According to r2SCAN + spin-orbit coupling, hole transport in rhombohedral HfNi3 (space group R-3m) (remark: The undoped crystal's own electrons and holes change the coefficient by 10 μV/K or more up to 10²¹ per cm³ at 300 K, up to 10²¹ at 600 K and up to 10²¹ at 900 K, and the second set's often at heavier doping and lower temperature too. Those values, of which some even have their sign reversed, hang on the overlap, and on giving electrons and holes the same relaxation time. HSE06 gives these bands no gap) has a Seebeck coefficient (1e+18 cm⁻³ doping, 300 K) of -18 uV/K, a Seebeck coefficient (1e+19 cm⁻³ doping, 300 K) of -18 uV/K, a Seebeck coefficient (1e+20 cm⁻³ doping, 300 K) of -18 uV/K and a Seebeck coefficient (1e+21 cm⁻³ doping, 300 K) of -2 uV/K.
According to HSE06, n-type conduction in monoclinic HoNbO4 (space group C2/c) has a Seebeck coefficient (1e+18 cm⁻³ doping, 300 K) of -663 uV/K, a Seebeck coefficient (1e+19 cm⁻³ doping, 300 K) of -465 uV/K, a Seebeck coefficient (1e+20 cm⁻³ doping, 300 K) of -271 uV/K and a Seebeck coefficient (1e+21 cm⁻³ doping, 300 K) of -110 uV/K.